Formula, Space group, System, experiment, Functional, Formation energy [eV/atom]
tetragonal ZnBeTe2, "P-4m2, no. 115", -, -, r2SCAN+rVV10, -0.48
monoclinic RbCuHfSe3, "P21/m, no. 11", -, -, HSE, -1.29
rock-salt ThN, Fm-3m, -, formation enthalpy -391.2 kJ/mol (298 K), GGA-PBEsol, -1.68
Y5Mg4Ru4, I4/mmm, -, -, r²SCAN, -0.23
NaGdTiO4, Pbcm, -, -, r²SCAN, -3.22
tetragonal HfSeI, "P42/mmc, no. 131", -, -, rev-vdW-DF2, -1.11
Sr2Mg5Ag5, Pmmm, -, -, r²SCAN, -0.20
monoclinic ordered Mg0.5Cd0.5Te0.25Se0.75, "C2, no. 5", -, -, r2SCAN+rVV10, -1.00
kesterite Cu2BeSnSe4, -, -, -, HSE, -0.54
monoclinic FeNbO4, "C2/m, no. 12", -, -, r2SCAN+U, -2.47
tetragonal Ba8P5Br, "I-4, no. 82", -, -, r2SCAN+rVV10, -1.46
scheelite-type CaMoO4, I41/a, no spin, "CaMoO4 (tetragonal, I41/a): formation enthalpy -1546 kJ/mol (298 K)", r²SCAN, -2.75
orthorhombic TaNiAl, "Amm2, no. 38", -, -, r²SCAN, -0.46
wurtsalt ZnZrN2, "P3m1, no. 156", -, -, rev-vdW-DF2, -1.06
monoclinic NaNb5Se8, "C2/m, no. 12", -, -, r²SCAN, -1.02
Tb2O2Se, P-3m1, -, -, r²SCAN, -3.44
hexagonal InGaS3, "P61, no. 169", -, -, r2SCANh, -0.83
orthorhombic Ni3Rh5, "Cmmm, no. 65", -, -, r²SCAN, 0.04
tetragonal Y3MgAl, "P42nm, no. 102", -, -, r²SCAN, -0.18
tetragonal Cs2Cu2TiSe4, "P42/mcm, no. 132", -, -, r²SCAN, -1.14
orthorhombic La3AlGe3, "Imm2, no. 44", -, -, r²SCAN, -0.85
monoclinic Gd2Ni2O5, "C2/c, no. 15", -, -, r²SCAN, -2.50
rhombohedral Ba3Cr2S6, "R-3c, no. 167", -, -, r²SCAN, -1.80
cubic ordered Hg0.25Zn0.75Te, "P-43m, no. 215", -, -, r2SCAN+rVV10, -0.43